Calculated properties

non-crystalline SiO2 carrying 4.1 OH per nm² of surface, O atom (in C3H9HfNO; bonded to H and Hf) of the adsorbed product of the step (O)2Hf(NEtMe)2* + H2O → (O)2Hf(NEtMe)(OH)* + HNEtMe (earlier: Hf(NEtMe)4 binds at O-H and loses NEtMe as HNEtMe, then the grafted group loses NEtMe as HNEtMe to another O-H), areal coverage of 0.69 per square nanometer by r2SCAN+rVV10 (remark: one small patch, and a learned potential made the glass; the surface is metastable, as it has a lower form; the product may have lower forms) -> bond length O-H 0.95 Å, bond length O-Hf 1.92 Å, height above the adsorbate-free surface's top heavy atom 2.1 Å